First-principles data

At the HSE06 level, Al_Si–B_Si in low quartz (SiO2) (charge -1, spin 1/2, about C1 symmetry, nucleus: O with 1 Si at 1.57 Å and 1 Al at 1.70 Å, 2.84 Å from the atom with the most spin) (remark: HSE06, which gave the structure, may spread the hole too far) shows an isotropic ¹⁷O hyperfine constant A_iso of -1.47 MHz, a ¹⁷O dipolar hyperfine coupling T (A∥ = a_iso + 2T) of -4.80 MHz, a ¹⁷O NQCC of -3.74 MHz, a η of 0.41, a Voronoi spin population of the atom of 0.025 electrons and a p-orbital spin population in the atom's PAW sphere of 0.023 electrons.
According to PBEsol on HSE06 geometries, Fe_i in monoclinic HfO2 in P21/c (charge +3, spin 3/2, about Ci symmetry, nucleus: O with 1 Fe at 1.81 Å and 3 Hf at 2.19 to 2.29 Å, 1.81 Å from the atom with the most spin, mean of 2 alike) has an isotropic ¹⁷O hyperfine constant A_iso of -1.79 MHz, a ¹⁷O dipolar hyperfine coupling T (A∥ = a_iso + 2T) of 3.61 MHz, a ¹⁷O NQCC of -2.87 MHz and a Voronoi spin population of the atom of 0.117 electrons.